Task: estimate the PBEsol on r2SCAN geometries result for Ga diffusion via vacancies in Mo3Al (space group Pm-3n) (starting from Ga_Mo + V_Mo, lowest-energy pair with Ga moved to the Al site) (remark: the same calculation in r2SCAN missed its lab check; an upper bound).
Answer: diffusion activation energy at constant vacancy concentration 2.25 eV

Task: estimate the PBEsol on HSE06 geometries result for an O vacancy with added 2 H (charge +4; 1.9 Å into the amorphous InGaZnO4 from the interface; nearest its centre are Ga at 1.2 Å, O at 1.3 Å and H at 1.5 Å) in a stack of amorphous Al2O3 on amorphous InGaZnO4 (remark: atoms' shifts narrowly missed their lab check; one small model of the interface; includes a wider rearrangement of the stack; atoms move off their sites; the passivant doesn't stay bonded at the defect).
Answer: change in initial-state Ga 2p binding energy caused by the defect at one atom 1.2 Å from its centre 1.81 eV, change in initial-state O 1s binding energy caused by the defect at one atom 1.3 Å from its centre 2.37 eV, change in initial-state O 1s binding energy caused by the defect at one atom 2.1 Å from its centre 2.42 eV, change in initial-state O 1s binding energy caused by the defect at one atom 2.5 Å from its centre 0.93 eV, change in initial-state O 1s binding energy caused by the defect at one atom 2.8 Å from its centre 0.71 eV and change in initial-state Zn 2p binding energy caused by the defect at one atom 3.1 Å from its centre 0.63 eV

Q: What does r2SCAN+rVV10 give for the band of the skeletal bend at CH bonded to two C (mixed with the C-C stretch of CH bonded to two C; 2 modes per cell) at the reacting site after the step Si-H* + SiPh(OMe)3 → Si-SiPh(OMe)2* + MeOH on H/Si(100)-(2×1) at 1 ML coverage (one H on each dimerized Si) (1.2 nm² surface cell) (remark: the product may have lower forms)?
A: The intensity-weighted centroid of the harmonic frequencies is 1040 cm⁻¹ and the harmonic wavenumber after deuteration (H → D) is 905 cm⁻¹.

Q: What does DFT-r2SCAN give for nitrogen substituting for oxygen near the interface of amorphous Al2O3 on amorphous InGa3Zn2O8 (site with 2 Al and 1 Ga neighbors in amorphous Al2O3, 1.2 Å away from interface 1) (remark: one site in one model; the glass itself may hold the carrier; not converged with the cell's size; the same calculation in HSE06 missed its lab check)?
A: The Et − Ev (+1/0), a-InGa3Zn2O8 is 0.88 eV.